First-principles data

* corundum (Al2O3), pair made of an Y substitutional on Al and a missing O atom, in its lowest form at each charge: HSE06 (remark: the supercell may bias an open shell's anisotropy; not checked against measurements) min eig(P_ij), elastic dipole tensor, q = +1, E_F − E_VBM = 0 (positive for expansion) 12.3 eV, P_2 (principal elastic dipole components ordered P_1 ≤ P_2 ≤ P_3, positive = expansive), q = +1, E_F = E_VBM 15.7 eV, P_max(q = +1, E_F = E_VBM), largest eigenvalue of the elastic dipole tensor (positive = expansion) 18.2 eV
* monoclinic HfO2 [P21/c, monoclinic], pair made of a Sr substitutional on Hf and a missing O atom, on the O site with 3 Hf neighbours at a mean 2.08 Å, net spin 0 μB at charge +2 and 1 μB at charge +1, in a metastable form at charge +2: DD-r2SCAN (remark: may be a broken-symmetry spin state; one charge is never the lowest (negative U); the host itself traps this carrier about as well) (+/2+) CTL above the VBM 0.78 eV, (+/2+) CTL below the CBM 5.80 eV
* silanol-terminated alpha-quartz SiO2 (0001) surface, 9.7 OH nm⁻², all geminal, etch step (*O)2SiF2 + HF(g) + NH3(g) → (*O)SiF3 + *OH + NH3(g) (HF breaking the Si-O back bond, with NH3 as the proton's relay), 1.44 nm² cell: rev-vdW-DF2//r2SCAN+rVV10 (remark: not checked against measurements; a better way to the gas may need less) desorption energy of the product molecule 0.56 eV
* 4H-SiC [P63mc], As on Si's site next to Be on Si's site, 4H polytype, charge 0, spin 1/2, on the hexagonal site of Si and the quasi-cubic site of Si, about C1 symmetry, nucleus: Si with 4 C at 1.86 to 1.90 Å, 1.86 Å from the atom with the most spin, the 3rd highest in isotropic coupling's size of 3 such: DD-PBE0 on HSE06 geometries (remark: the isotropic part lacks core polarization) isotropic hyperfine interaction with the ²⁹Si nucleus 22.4 MHz, axial spin-dipolar term b of the ²⁹Si A-tensor (A∥ = a_iso + 2b) 0.42 MHz
* diamond cubic Si [Fd-3m], Bi on Si's site next to a vacancy of Si, charge +1, spin 1, about Cs symmetry, nucleus: Bi with 3 Si at 2.74 to 2.77 Å, part of the defect, 3.31 Å from the atom with the most spin: DD-PBE0 on HSE06 geometries (remark: the ground state is unsure; the isotropic part lacks core polarization) ²⁰⁹Bi isotropic hyperfine parameter a 2856 MHz, b for ²⁰⁹Bi (A∥ = a + 2b) 20.5 MHz